Calculated properties

We ran LDA on Cu2MnSiS3Se (space group Cm) (at a pressure of 5 GPa) and found that its magnetic moment is 0.62 μB per atom.
When MgTi3Fe4 (space group R-3m) is calculated with WC, the magnetic moment is 0.20 μB per atom.
We ran r2SCAN on hexagonal Mn3Sn (space group P63/mmc) (at a pressure of 2 GPa) and found that its magnetic moment is 2.74 μB per atom.
We ran rev-vdW-DF2 on Fe2PtPdNi2 (space group P4/mmm) and found that its magnetic moment is 1.23 μB per atom.
We ran PBEsol on Mn6SiGeC2 (space group I-42m) (+3% (001) biaxial strain) (remark: doubtful) and found that its magnetic moment is 0.19 μB per atom.
When KErO2 (space group R-3m) is calculated with r2SCAN, the magnetic moment is 0.75 μB per atom.
We ran LDA on CaCrCoC2 (space group I-4m2) and found that its magnetic moment is 0.00 μB per atom.
In the lab, unstrained Ni (fcc, Fm-3m) shows a saturation moment per atom of 0.6 μB. We ran r2SCAN on gamma-nickel ((110) plane strained biaxially by +1.5%, remaining dimensions unchanged) and found that its magnetic moment is 0.70 μB per atom.
When TiMnFe4 (space group F-43m) is calculated with rSCAN (remark: doubtful), the magnetic moment is 1.89 μB per atom.
We ran PBEsol+SOC on Pu2Rh2In (space group P4/mbm) and found that its magnetic moment is 1.74 μB per atom.
We ran vdW-DF-cx on CuMoFe2Pt4 (space group P4/mmm) (+1.5% (001) biaxial strain) and found that its magnetic moment is 0.85 μB per atom.
When WIrCoCu (space group F-43m) (at a pressure of 2 GPa) is calculated with r2SCAN, the magnetic moment is 0.30 μB per atom.